Calculated properties

At the DFT-PBEsol level, Bi3AsSe3 (P21/m) shows a bulk modulus B_0 of 38 GPa. According to DFT-r2SCAN, Ag3 Au3 Cu1 Pd1 (C2) has a calculated density of 13.73 g/cm3, an average nearest-neighbor distance of 2.792 Å, an average bond length from Au to its 12 closest atoms of 2.869 Å and an average bond length from Ag to its 12 closest atoms of 2.868 Å. According to DFT-r2SCAN, an Ag substitutional on Pt (AgPt) in skutterudite BaPt4Ge12 (1 of 8 replaced) has a substitution energy of 1.9 eV. According to r²SCAN+rVV10, Mo3Ni2N (P4132) (remark: doubtful: the average over energy may be far from the value at the Fermi level itself, and can even change the other way) has an electronic density of states near the Fermi level (within about 0.4 eV) of 0.604 states/eV per atom. According to DFT-r2SCAN, Nb1 Rh1 (Pmma) has a heat of formation of -0.5 eV per atom. According to DFT-r2SCAN, a Pd substitutional on Co (PdCo) in Heusler FeCo2Ge (Fm-3m) (1 of 16 replaced) (remark: doubtful) has an electronic density of states near the Fermi level (within about 0.4 eV) of 0.409 states/eV per atom. According to DFT-HSE06, a neutral Cd-site vacancy (VCd) (site 2 of 4) in Cd2 Hg1 Te3 (Cm) (36-atom cell, μ_i = μ_i(pure element)) (remark: doubtful: it includes the strain energy of another functional's geometry) has an E_f of 3.2 eV. At the DFT-r2SCAN level, In1 La1 O3(10-10) (P63/mmc) (13.2 Å thin film) shows an ionization potential (IP) of 5.6 eV. At the PET-OMat-S (machine-learned potential) level, an Ir substitutional on Sr (IrSr) in infinite-layer SrCuO2 (P4/mmm) (1 of 8 replaced) shows a substitution energy of 7.1 eV. At the DFT-PBEsol level, Al1 Co6 Ge1 (P4/mmm) shows a cell parameter a of 3.961 Å and a unit cell dimension c of 5.608 Å. At the MACE-MPA-0+D3(BJ) (machine-learned potential) level, neutral interstitial Li (Li_i) in Ba2 Lu2 O5 (Ima2) (36-atom cell, μ_i = μ_i(pure element)) shows an E_f of -0.5 eV. According to DFT-r2SCAN, Ga1 Pd2 Si1 Sr1(100) (P4/nmm) (4.3 Å thin film) has a surface energy γ of 1.0 J/m². At the DFT-r2SCAN level, W2Si (P-31m) shows a cell parameter a of 5.840 Å, a unit cell dimension c of 5.392 Å, a calculated density of 12.38 g/cm3, an average nearest-neighbor distance of 2.437 Å and an average bond length from W to its 4 closest atoms of 2.460 Å. At the optPBE-vdW level, Hf1 In1 Rh1 Ru1 (F-43m) shows an electronic density of states near the Fermi level (within about 0.4 eV) of 0.203 states/eV per atom. According to DFT-HSE06, Cs1 F3 Sn1(010) (Pnma) (9.0 Å thin film) has an ionization potential (IP) of 5.9 eV. According to DFT (LDA), La4Te7 (Cmm2) has an electronic density of states near the Fermi level (within about 0.4 eV) of 0.147 states/eV per atom.